Computed values

| Formula | Symmetry | Theory | Electronic specific heat coefficient γ calculated with r2SCAN [mJ/(mol K²)] |
|---|---|---|---|
| Sc3Cu4Ge4 | Immm | r²SCAN with the coupling to phonons | 5.87 |